Simulation summary

Na5Li3S4 [Pm] / PBEsol+D3(BJ) (remark: doubtful: it includes the strain energy of another functional's geometry) / ΔE_f: -1.31 eV per atom
Pb4Se3S [Cm] / optB88-vdW (remark: doubtful: it includes the strain energy of another functional's geometry) / ΔE_f: -0.43 eV per atom
ordered Hg0.2Cd0.6Zn0.2Te [R3m, No. 160] / DFT (PBEsol) / ΔE_f: -0.32 eV per atom
ZrMoRu [I4mm, No. 107] / HSE06 hybrid DFT (remark: doubtful: it includes the strain energy of another functional's geometry) / ΔE_f: -0.13 eV per atom
Mg2LaHgP3 [P63/mmc, No. 194] / optB86b-vdW (remark: doubtful: it includes the strain energy of another functional's geometry) / ΔE_f: -0.75 eV per atom
LaRhAl5 [P4/mmm, No. 123] / r²SCAN+SOC / ΔE_f: -0.59 eV per atom
HfV3C4 [Pmm2] / HSE06 hybrid DFT / ΔE_f: -0.07 eV per atom
LaGa2Ge2 [I4/mmm, No. 139] / BEEF-vdW (remark: doubtful: it includes the strain energy of another functional's geometry) / ΔE_f: -0.38 eV per atom
ordered Al0.5In1.5S2Se [Cm, No. 8] / DFT (PBEsol) / ΔE_f: -0.63 eV per atom
ZnZr3 [Pmm2, No. 25] / r²SCAN+SOC / ΔE_f: -0.01 eV per atom
BaTlS6I [P-6m2, No. 187] / r2SCAN meta-GGA / ΔE_f: -0.61 eV per atom
BaCdCu2O4 [Cmmm] / r²SCAN+rVV10 / ΔE_f: -1.28 eV per atom
LaSn2 [P-3m1] / vdW-DF2 / ΔE_f: -0.39 eV per atom
FePtCoNi5 [P4/mmm, No. 123] / DFT (PBEsol) / ΔE_f: -0.05 eV per atom
ZrNbSn2Sb2 [P4mm, No. 99] / r²SCAN+SOC / ΔE_f: -0.35 eV per atom
Hf2TaSe4Te2 [P3m1, No. 156] / PET-OMAD-S (machine-learned potential) (remark: doubtful: it includes the strain energy of another functional's geometry) / ΔE_f: -0.97 eV per atom